Calculated properties

Heusler Co2HfAl (110)
functional: r2SCAN
electron work function: 4.3 eV

Sc4Sb3S (01-18) (#166)
functional: r2SCAN+rVV10
electron work function: 3.8 eV

Y2Au2Zn15 (10-11) (#166)
functional: r2SCAN
electron work function: 4.0 eV

Ti6AlSb (210) (#200)
functional: PBEsol
electron work function: 3.9 eV

SmNiZn2 (Cmcm), (041) surface, no spin
functional: r2SCAN
electron work function: 3.5 eV

TaMoB (150) (#63)
functional: r2SCAN
electron work function: 4.7 eV

VCrGeC (10-12) (#164), no spin
functional: PBEsol
electron work function: 4.0 eV

Tb2MgGe2 (201) (#127)
functional: r2SCAN
electron work function: 3.7 eV

Sr3GaO (221) (#221)
functional: r2SCAN
electron work function: 2.6 eV

Sc3AlO (110) (#221)
functional: r2SCAN
electron work function: 2.8 eV

V3Ru4Si (R-3m), (01-18) surface
functional: r2SCAN
electron work function: 4.7 eV

LaRh5Si2 (121) (#71)
functional: r2SCAN
electron work function: 4.3 eV

Y12Ag5In (101) (#71)
functional: r2SCAN
electron work function: 3.5 eV

BiCo2O6 (0001) (#162)
functional: r2SCAN
electron work function: 5.0 eV

InAsTe3 (102) (#14)
functional: r2SCAN
electron work function: 5.2 eV

ZrCuCd (111) (#63)
functional: r2SCAN
electron work function: 4.1 eV

MnVTe3 (R-3), (0001) surface
functional: r2SCAN+rVV10
electron work function: 4.5 eV

La2Cu2Ga (041) (#65)
functional: r2SCAN
electron work function: 2.9 eV

GdMoB4 (110) (#55)
functional: r2SCAN
electron work function: 3.5 eV

cubic perovskite SrCoO3 (210)
functional: r2SCAN
electron work function: 5.0 eV

Zr2PtAl3 (21-30) (#194)
functional: r2SCAN
electron work function: 3.9 eV

BaAg2Au3 (311) (#63)
functional: r2SCAN
electron work function: 3.7 eV

TiV2Mo (100) (#71)
functional: r2SCAN+rVV10
electron work function: 3.7 eV

HfPtSi (Pnma), (013) surface
functional: LDA
electron work function: 4.6 eV

Ti6Sn2N (10-10) (#164)
functional: r2SCAN
electron work function: 4.1 eV

Pd5B (P21/c), (11-1) surface
functional: RPBE
electron work function: 4.4 eV

HfPd (010) (#63)
functional: r2SCAN
electron work function: 4.1 eV

CsCl-type RuGa (210)
functional: r2SCAN
electron work function: 4.4 eV

Ti2CuN (10-12) (#194)
functional: r2SCAN
electron work function: 3.5 eV

TbRhGe (101) (#62)
functional: r2SCAN
electron work function: 3.0 eV

Zr4Zn2O (20-3) (#12)
functional: r2SCAN
electron work function: 3.6 eV

hcp Al (0001)
functional: r2SCAN
electron work function: 4.0 eV
experiment: Al (phase not stated): work function 4.25 eV (average of many determinations)